Computed values

1. hexagonal Ba<sub>5</sub>Zn<sub>6</sub> (space group #187): DFT (r2SCAN) formation energy from the elements -0.17 eV/atom
2. Ir5Au (space group Cmmm), -1% biaxial strain in the (100) plane: DFT (PBEsol) atomic volume 14.4 A^3/atom
3. tetragonal La<sub>2</sub>RuTiO<sub>6</sub> (space group #123): DFT (PBEsol) lowest Γ-point phonon frequency excluding acoustic modes (imaginary reported as negative) -211.8 cm⁻¹
4. orthorhombic LaSe<sub>2</sub> (space group #28): TM (remark: doubtful: it includes the strain energy of another functional's geometry) formation energy from the elements -1.86 eV/atom
5. trigonal MgCdS<sub>2</sub> (space group #156), (10-10) biaxial strain, ε = -1%: hybrid DFT (HSE06) conduction-band effective mass 0.22 m₀
6. ε-Bi<sub>2</sub>O<sub>3</sub>, +2% [100] uniaxial strain, lateral dimensions fixed: SevenNet-0+D3(BJ) (machine-learned potential) strain energy E<sub>s</sub> 0.770 meV per atom, longitudinal stress in uniaxial tension (+) or compression (−) 0.665 GPa
7. Hg4AgAl3 (space group P4/mmm): DFT (PBEsol) (remark: without LO-TO splitting) highest-frequency Γ mode without LO–TO splitting 193 cm⁻¹
8. zinc-blende InSb (space group #216): DFT (r2SCAN) a-axis lattice constant 6.558 angstrom, crystal density 5.571 g/cm³, average nearest-neighbor distance 2.840 angstrom, minimum first-shell distance around Sb 2.840 angstrom, distance from antimony to the furthest atom in its first coordination sphere 2.840 angstrom [experiment: a = 6.479 Å (zincblende), density 5.78 g/cm³ (zincblende, 298 K)]
9. Be2Cl3I (space group Cm): revM11 calculated E<sub>gap</sub> 10.62 eV
10. MnCoGe (space group I4mm): DFT-LDA magnetic moment per atom 0.78 Bohr magnetons per atom [experiment: MnCoGe (TiNiSi type, Pnma): saturation moment per atom 1.38 μB (approximate)]
11. monoclinic Cr<sub>3</sub>PtAu<sub>4</sub> (space group #10), uniaxial strain ∥ [100]: -1.2%: PET-OMat-S (machine-learned potential) atomic volume 16.6 A^3/atom
12. trigonal Hf<sub>4</sub>ZrS<sub>8</sub>Te<sub>2</sub> (space group #156): hybrid DFT (HSE06) N(E) within ~0.4 eV of E<sub>F</sub> 0.188 states/eV per atom